Calculated properties

Task: estimate the PET-OMAD-S (machine-learned potential) result for tetragonal Al4CuRu (P4/mmm) (+1.5% equibiaxial strain in (110), other strain components zero).
Answer: strain energy E_s 6.201 meV atom⁻¹ and mean biaxial stress (tension positive) 3.891 GPa

Q: What does PBEsol give for a two-dimensional structure of TiZrS2Se2 (uniaxial Δa/a_0 = +0.5%, with a the shortest lattice vector)?
A: The unit-cell edge length a is 3.567 Å, the b is 6.144 Å, the mean nearest-neighbor separation is 2.486 Å, the thickness between the outermost atoms is 3.043 Å, the shortest S–neighbor distance in the first coordination shell is 2.422 Å and the largest S–ligand distance in the first coordination shell is 2.512 Å.